Simulation summary

r2SCAN+rVV10 predicts that K2PbBr4 in Cmmm, orthorhombic has a m*_h,b of 2.8 m_e, a hole eff. mass (c direction) of 2.9 m_e and a hole effective mass along a of 5.8 m_e. DFT (r2SCAN) predicts that Zr2NiP in Amm2 has an average net Bader charge per Zr atom of 1.43 e, an average net Bader charge per Ni atom of -1.19 e and an average net Bader charge per P atom of -1.67 e. r2SCAN+U predicts that Sr3CrV2O9 in P-3m1, trigonal has an atomic volume of 11.3 Å³ per atom. DFT (r2SCAN) gives Ca2Ir3Sn in R-3m, rhombohedral an Im ε_inter at ħω = 3 eV of 7.3 and an Im ε_inter at ħω = 5 eV of 7.2. r2SCAN+U+rVV10 gives RbV2Br6 in C2/m, monoclinic an elastic modulus c46 of -4.4 GPa. r2SCAN+U+rVV10 predicts that vanadium tetrafluoride in Cmmm, orthorhombic has a formation energy of -2.93 eV/atom. In experiments on VF4 (P21/c), the formation enthalpy is -335.4 kcal/mol, or -2.909 eV/atom (298 K). DFT (r2SCAN) predicts that Ti4VZn5 in Pmmm, orthorhombic has a G-modulus of 67.4 GPa, a Young's modulus of 169 GPa, a transverse contraction ratio of 0.26, a density of 6.28 g/cm^3, a B of 115 GPa and a universal elastic anisotropy index of 1.3. DFT (r2SCAN) predicts that Nb9Mo7 in Pm-3m, cubic has a plasma frequency of 7.70 eV, a root-mean-square Fermi velocity of 8.17 ×10⁵ m/s and a product of resistivity and mean free path of 7.09 ×10⁻¹⁶ Ω m². DFT (r2SCAN) predicts that Mg2Pd3P2 in C2/m has an average Bader volume of Mg of 6.0 Å^3, an average Bader volume of Pd of 19.5 Å^3 and an average Bader volume of P of 20.1 Å^3. DFT (r2SCAN) gives TiCoRhCu in Pmmm, orthorhombic a G-modulus of 97.0 GPa, a Young's modulus of 249 GPa, a transverse contraction ratio of 0.28, a density of 8.93 g/cm^3, a B of 192 GPa and a universal elastic anisotropy index of 0.99. DFT (r2SCAN) predicts that V2MoRu3 in P4/mmm, tetragonal has an absorption cross section per unit volume of a small sphere in water from 400 to 700 nm of 6.9 μm²/μm³ and an absorption cross section per unit volume of a small sphere in water from 700 to 1350 nm of 2.7 μm²/μm³. DFT (r2SCAN) predicts that PbAl2O4 in Ama2 has a number of electrons in occupied 6s states per Pb atom of 1.8, a normalized first moment of the occupied Pb 6s projected density of states about the VBM of -4.90 eV, a number of electrons in occupied 6p states per Pb atom of 0.9, a normalized first moment of the occupied Pb 6p projected density of states about the VBM of -2.25 eV, a number of electrons in occupied 3p states per Al atom of 0.7 and a normalized first moment of the occupied Al 3p projected density of states about the VBM of -3.31 eV. r2SCAN+rVV10 predicts that Tl2AuTaS4 in Fddd, orthorhombic has a formation energy of -0.66 eV/atom. DFT (r2SCAN) gives Ag4ZnGa in Pmm2, orthorhombic an average net Bader charge per Ag atom of -0.12 e, an average net Bader charge per Zn atom of 0.26 e and an average net Bader charge per Ga atom of 0.21 e. r2SCAN+rVV10 gives PbZnInCl5 in C2/c, monoclinic an average Bader volume of Pb of 24.4 Å^3, an average Bader volume of Zn of 12.7 Å^3, an average Bader volume of In of 32.7 Å^3 and an average Bader volume of Cl of 33.6 Å^3. DFT (r2SCAN) predicts that BaCuSn2 in Cmcm, orthorhombic has an absorption cross section per unit volume of a small sphere in water from 400 to 700 nm of 11 μm²/μm³ and an absorption cross section per unit volume of a small sphere in water from 700 to 1350 nm of 5.8 μm²/μm³.